When WC-type niobium mononitride is calculated with PBEsol (remark: doubtful: it includes the strain energy of another functional's geometry), the energy relative to wurtzite is -447.6 meV per atom.

We ran LDA on cadmium telluride [No. 194] (remark: doubtful: it includes the strain energy of another functional's geometry) and found that its energy relative to wurtzite is 136.3 meV per atom.

When 15R-ZnS [R3m] is calculated with PET-OMat-S+D3(BJ) (machine-learned potential), the energy relative to wurtzite is -1.59 meV per atom.

We ran PBE on GaP [P-6m2] (remark: doubtful: it includes the strain energy of another functional's geometry) and found that its energy relative to wurtzite is 535.8 meV per atom.

We ran PET-OMat-S (machine-learned potential) on InSb [Immm] and found that its energy relative to wurtzite is 110.9 meV per atom.

When SiGe [P63/mmc] is calculated with LAK (remark: doubtful: it includes the strain energy of another functional's geometry), the energy relative to wurtzite is 570.6 meV per atom.

We ran MACE-MPA-0+D3(BJ) (machine-learned potential) on zinc(II) oxide [No. 194] and found that its energy relative to wurtzite is 280.2 meV per atom.

We ran SCAN on zinc-blende silver(I) iodide (input structure in space group I-4m2) and found that its energy relative to wurtzite is 0.49 meV per atom.

We ran rSCAN on B3 aluminum antimonide (remark: doubtful: it includes the strain energy of another functional's geometry) and found that its energy relative to wurtzite is -7.93 meV per atom.

We ran PET-MAD-S 1.6+D3(BJ) (machine-learned potential) on layered hexagonal aluminum nitride and found that its energy relative to wurtzite is 93.22 meV per atom.

We ran PBE on cubic zinc(II) selenide and found that its energy relative to wurtzite is -4.66 meV per atom.

When zinc-blende cuprous chloride [No. 216] (zinc-blende starting geometry) is calculated with PBEsol+D3 (remark: doubtful: it includes the strain energy of another functional's geometry), the energy relative to wurtzite is 2.83 meV per atom.

We ran PET-OMat-S (machine-learned potential) on indium(III) nitride [No. 187] and found that its energy relative to wurtzite is 547.7 meV per atom.

We ran PW91 on zinc-blende gallium antimonide (remark: doubtful: it includes the strain energy of another functional's geometry) and found that its energy relative to wurtzite is -13.05 meV per atom.

We ran PET-OMAD-S (machine-learned potential) on aluminium phosphide [No. 187] and found that its energy relative to wurtzite is 400.9 meV per atom.

When zinc-blende GaN [F-43m] is calculated with LDA, the energy relative to wurtzite is 4.28 meV per atom.

We ran PBEsol on InP [P63/mmc] (remark: doubtful: it includes the strain energy of another functional's geometry) and found that its energy relative to wurtzite is 237.0 meV per atom.

We ran EDIP (force field) on silicon carbide [No. 156] and found that its energy relative to wurtzite is 0.00 meV per atom.

We ran PBEsol on rock-salt cadmium sulphide [No. 225] (remark: doubtful: it includes the strain energy of another functional's geometry) and found that its energy relative to wurtzite is 81.44 meV per atom.